Computed values

Formula & Space group & System & Functional & Remark & Result \\
\hline
ruthenium (0001) bearing a complete H adlayer in the fcc positions & - & N atom (in C6H18N3Sn; bonded to 2 C and Sn, and to Ru of the surface) of reacted Sn(NMe2)4 (split into C6H18N3Sn (on Ru) and C2H7N (with H from the slab, with no bond to the surface)), at a coverage of 0.99/nm² & r²SCAN ΔSCF on r²SCAN+rVV10 geometries & not checked against measurements; other products may be lower & N 1s binding energy shift with respect to N bound to 2 C and one Sn in gas-phase TDMASn after adding the work function of the adsorbate-free surface -0.87 eV; ΔEB(N 1s), initial-state part (vs. N bound to 2 C and Sn in gas-phase Sn(NMe2)4, adsorbate-free surface WF added) 1.74 eV; final-state (screening) part of the N 1s shift (relative to N bonded to 2 C and Sn in gaseous Sn(NMe2)4, after adding the adsorbate-free surface's work function) -2.61 eV \\
isolated neutral Ar–Mn atom pair & - & lowest electronic state found, head-on collision, vs. center-of-mass energy & scalar-relativistic r²SCAN & not checked against measurements & classical turning point at 1 eV 2.230 Å; classical turning point at 3 eV 1.858 Å; classical turning point at 10 eV 1.528 Å; classical turning point at 30 eV 1.227 Å; classical turning point at 100 eV 0.921 Å; classical turning point at 300 eV 0.699 Å \\
clean Si(001)-2×1 & - & reaction SiH2I2(g) → SiH2I* + I* (dissociative adsorption; the two halves go to neighbouring atoms of two dimers in one row) at whichever two nearby dimer atoms give the lowest path (bare Si and bare Si), 2.36 nm² cell & transition-state theory on rev-vdW-DF2//r²SCAN+rVV10 & r2SCAN+rVV10 missed its lab check on barriers; a lower path may exist; a state with two lone dangling bonds may have a lower, spin-polarized form & log10(k/s⁻¹) from the adsorbed state at 800 °C 11.7; log10(k/s⁻¹) from the adsorbed state at 1000 °C 11.8 \\
isolated neutral Ti–Sn atom pair & - & lowest-energy state found, with respect to the isolated atoms & scalar-relativistic r²SCAN & not checked against measurements & interaction energy at a separation of 0.25 Å 11222.1 eV; interaction energy at a separation of 0.3 Å 7270.9 eV; interaction energy at a separation of 0.35 Å 4898.3 eV; interaction energy at a separation of 0.4 Å 3432.2 eV; interaction energy at a separation of 0.45 Å 2485.4 eV; interaction energy at a separation of 0.5 Å 1851.6 eV \\
the gas-phase dissociation AlMe2(iBu)⁻ → AlMe(iBu) + CH3⁻ & - & - & ωB97M-V//ωB97X-D3(BJ) & not checked against measurements; the ion is at best metastable & E_diss at 0 K 3.45 eV \\
the reaction HF* → F* + H* on Ru/Si-terminated CsCl-type RuSi(110) & - & - & RPBE//rev-vdW-DF2 & - & barrier height from the adsorbed reactant to the transition state 0.77 eV; transition-state energy relative to the gas-phase reactant 0.72 eV \\
gaseous Sc(SiMe3)Cl2 & - & name: dichloro(trimethylsilyl)scandium & ωB97X-D3(BJ) & - & ZPE correction 3.100 eV \\
amorphous TiO2 surface with an OH density of 4.1 nm⁻² & - & reaction [C4H9S]* + Hf(NMe2)4 → NMe2* + [C4H9S]Hf(NMe2)3 (Hf(NMe2)4 = tetrakis(dimethylamido)hafnium) at a full inhibitor layer of butanethiol (bound by BuSH + OH* → C4H9S* + H2O; 2.7 per nm²), 1.46 nm² surface unit cell, gas-phase pressure of 10 Pa & transition-state theory on HSE06-D3(BJ)//r²SCAN+rVV10 & not checked against measurements; no saddle was found; one patch of a glass that a learned potential made; the products lie above the transition state; with estimated vibrations & log10 of the reactive sticking probability at 250 °C -3.1 \\
V_O in a TiN(001)/m-HfO2(010)/TiN(001) stack & - & interface 1, m-HfO2 side, 6.9 Å from the electrode's surface plane, site bonded to 4 Hf, 9.4×10¹³ /cm² & HSE & one site in one model; not checked against measurements & E^f at EF of the metal electrode, vs. O2 molecules 6.29 eV; ΔE for O scavenging from this site into an inner N site of the electrode, displaced N towards or into the interface (negative if favourable) 6.66 eV; energy change on transferring O from this site to a pre-existing N vacancy in the gate metal (negative if favorable) 2.28 eV; segregation energy of this site's O to the nearer interface (negative = segregation favored) 0.43 eV \\
amorphous indium gallium zinc oxide with an atomic ratio of In:Ga:Zn = 2:1:1 & - & O atom (bonded to 2 In and 1 Ga; 2.56 Å from the defect) at an O vacancy holding two H (charge 0; as two H on metals; the missing O was bonded to 1 In, 1 Ga and 2 Zn; nearest metals In at 1.9 Å, Ga at 2.0 Å, Zn at 2.1 Å, Zn at 2.2 Å and Zn at 3.6 Å) & r²SCAN & such values missed their lab check; a learned potential made the glass; the sign means little, as η is near 1 & ¹⁷O quadrupole coupling C_Q (eQV_zz/h) 3.96 MHz; electric-field-gradient (EFG) asymmetry η 0.90 \\
gas-phase dissociative electron attachment e⁻ + NbCl4(NHMe) → NbCl3(NHMe)⁻ + Cl & - & - & PBE0-D3(BJ)//ωB97X-D3(BJ) & not checked against measurements & thermodynamic threshold energy at 0 K 1.37 eV \\
trifluoroacetylacetone (enol) adsorbed on bare Ge(100), with buckled dimers (p(2×2)) & - & not dissociated, surface concentration 0.78E14 cm-2 & ωB97M-V//r²SCAN+rVV10 & the same calculation in r2SCAN+rVV10 missed its lab check & ΔE_ads (negative means binding) -1.98 eV \\
InGaZnO4 & #10 & v_O–v_Zn center, ordered-cation cell, O site, neighbours 2 Ga + 2 Zn, d_avg = 1.99 Å, M = 0 μB (q = +2), M = 1 μB (q = +1), metastable at q = +2 & HSE & may be a broken-symmetry spin state; one charge is never the lowest (negative U) & ΔQ in the one-dimensional configuration coordinate diagram (+2/+1) 5.25 amu^½ Å; maximum atomic displacement between charge states +2 and +1 0.28 Å \\
gaseous ReMe3 & - & name: trimethylrhenium & B2GP-PLYP-D3(BJ)//ωB97X-D3(BJ) & not checked against measurements & adiabatic ionisation potential (AIP) 6.50 eV; adiabatic electron affinity Eea 0.51 eV; vertical detachment energy (VDE) of the anion 1.16 eV \\
the reaction 5 Al(C2H5)3(g) + 4 Ti(CH3)Cl3(g) → TiAl(s) + 4 Al(C2H5)2(CH3)(g) + 3 TiCl4(g) + 7/2 C2H4(g) + 7/2 C2H6(g) & - & - & ωB97M(2) with measured sublimation enthalpies and rev-vdW-DF2's formation energy of the solid & the same calculation in ωB97M-V missed its lab check & ΔrH(298 K) -0.67 eV \\
gas-phase reaction Sb(NiPr2)3 → SbH(NiPr2)2 + iPrN=CMe2 & - & - & ωB97M(2)//PBE0-D3(BJ) & not checked against measurements & enthalpy change of the reaction at 298 K 65.0 kJ mol⁻¹ \\
an isolated pair of neutral Si and Co atoms & - & lowest electronic state found, relative to the separate atoms & scalar-relativistic PBE0 & not checked against measurements & interaction energy at a separation of 0.5 Å 749.8 eV; interaction energy at a separation of 0.6 Å 432.6 eV; interaction energy at a separation of 0.7 Å 258.6 eV; interaction energy at a separation of 0.8 Å 151.1 eV; interaction energy at a separation of 0.9 Å 88.48 eV; interaction energy at a separation of 1 Å 52.55 eV \\
gas-phase ion-pair formation e⁻ + SiH3(CH2Ph) → SiH3⁻ + CH2Ph⁺ + e⁻ & - & - & ωB97M-V//ωB97X-D3(BJ) & not checked against measurements & thermodynamic threshold energy at 0 K 8.97 eV \\
amorphous indium gallium zinc oxide with an atomic ratio of In:Ga:Zn = 1:3:2 & - & Zn atom (bonded to 5 O; to 4 O without the defect; 3.07 Å from the defect) at an O vacancy holding two H (charge 0; as two H on metals; the missing O was bonded to 1 Ga and 3 Zn; nearest metals Ga at 1.8 Å, Zn at 2.0 Å, Zn at 2.2 Å, Zn at 2.2 Å and Ga at 3.0 Å) & r²SCAN & such values missed their lab check; a learned potential made the glass & QCC C_Q for Zn-67 -17.9 MHz; electric-field-gradient (EFG) asymmetry η 0.39 \\
amorphous indium gallium zinc oxide with an atomic ratio of In:Ga:Zn = 1:2:1 & - & Ga atom (bonded to 4 O; to 5 O without the defect; 2.76 Å from the defect) at interstitial H (charge +1; as a hydroxyl; nearest metals Ga at 2.4 Å, Ga at 2.4 Å, Ga at 2.7 Å, Ga at 2.8 Å and Ga at 3.2 Å) & r²SCAN & not checked against measurements; a learned potential made the glass; includes a lasting rearrangement of the glass; without the cell's charged background, about 0.2 eV higher per unit of positive charge; with the core hole its sign may differ & Ga 1s binding energy shift in the initial-state approximation, relative to the Ga mean in the pristine film -0.23 eV; initial-state ΔBE(Ga 1s) vs. the same atom without the defect -0.03 eV \\
nitrogen on oxygen's site in a stack of monoclinic HfO2(010) sandwiched between W(110) electrodes & - & site coordinated to 1 Hf and 2 W, 1.5 Å from the electrode's surface plane at interface 1, 9.4×10¹³ cm⁻² & r²SCAN & one site in one model; the defect moves or rebonds away from this site; includes a wider rearrangement of the stack; not checked against measurements & E_f at the electrode's EF (N2 and O2 molecule references) 2.01 eV \\
amorphous indium gallium zinc oxide with an atomic ratio of In:Ga:Zn = 2:3:1 & - & O atom (bonded to 1 In and 2 Ga; 3.28 Å from the defect) at an O vacancy (charge +2; the missing O was bonded to 2 Ga and 1 Zn; nearest metals Zn at 1.6 Å, Ga at 2.4 Å, Ga at 2.7 Å, Zn at 3.5 Å and Ga at 3.5 Å) & r²SCAN & not checked against measurements; a learned potential made the glass; without the cell's charged background, about 0.2 eV higher per unit of positive charge; with the core hole its sign may differ & O 1s binding energy shift in the initial-state approximation, relative to the O mean in the pristine film -0.52 eV; initial-state ΔBE(O 1s) vs. the same atom without the defect -0.15 eV \\
polar orthorhombic (Pca21) Hf0.5Zr0.5O2 with Al on 6.25% of the cation sites and Ta on 6.25% of the cation sites & - & stress-free, one quasi-random Hf14Zr14Al2Ta2O64 cell, uniform polarization reversal through the tetragonal structure & r²SCAN+rVV10 & this method missed its lab check; the tetragonal structure is distorted; real films switch at far lower fields & ideal coercive field from the steepest point of the switching energy profile, forward 10.9 MV/cm; theoretical intrinsic coercivity from the steepest slope of the polarization-reversal path, backward 11.6 MV/cm \\
gas-phase reaction HF + SiH(OSiH3)3 → H2 + SiF(OSiH3)3 & - & second reactant: a molecular model of a hydride; surface modeled: silica & ωB97M-V//ωB97X-D3(BJ) & not checked against measurements & Δ‡H at 298 K (singlet PES, referenced to separated reactants) 108.9 kJ mol⁻¹ \\